r2SCAN molecular dynamics predicts that the recoil ejection of AlF from the surface of (111)-oriented aluminum with 3.6 × 10¹⁴ fluorine atoms/cm² added to its bare surface (outward-normal kick to the whole AlF group incl. shared ligands, 8 Al-Al and 1 F-Al bonds to the surface, Al 3.72 Å below the highest atom, 0.83 nm² cell, 0 K, single trajectory at 4.942 eV recoil) has a force on AlF at 155.97 fs (positive back toward the surface) of 0.19 eV/Å and a force on AlF at 208.27 fs (positive back toward the surface) of 0.08 eV/Å.